{"formula": "Si–N scission of a water-solvated silicon nitride cluster (Si(NH2)F2-NH2) by HF in combination with the H3O⁺ cation", "case": "3 extra explicit H2O, [preassociated etchant] = 1 M, associative mechanism", "xc": "LC-ωPBE-D3(BJ)/SMD//B3LYP-D4", "remark": "this method missed its lab check", "Gibbs energy change from the separated reactants to the fifth intermediate (adduct) at 25 °C [kJ/mol]": -125.4, "relative Gibbs energy of transition state 5 (Si–N scission, 25 °C, separated reactants = 0) [kJ/mol]": -59.6, "ΔG(separated reactants → product complex) at 25 °C [kJ/mol]": -142.8}
{"formula": "cleavage of the Ge–O bond by H2O2 (O–O bond retained) in water for the GeF3-OGe(OH)3 cluster model of GeO2", "case": "associative pathway, 3 additional explicit waters, etchant concentration 1 mol/L", "xc": "r2SCAN-D4/SMD//B3LYP-D4", "remark": "this method missed its lab check", "Gibbs energy change from the separated reactants to the fifth intermediate (adduct) at 25 °C [kJ/mol]": -20.8, "Gibbs free energy of TS6 (Ge-O bond cleavage) relative to the separated reactants at 25 °C [kJ/mol]": -10.3, "ΔG(separated reactants → product complex) at 25 °C [kJ/mol]": -34.6}